Computed values

BaCa3La2Nb2O12 (space group Pm) by SCAN+rVV10 (remark: doubtful: it includes the strain energy of another functional's geometry) => energy of mixing ΔE$_{mix}$ (reference states: Ba$_2$LaNbO$_6$ and Ca$_2$LaNbO$_6$, both in space group C2/m) 19.10 meV per atom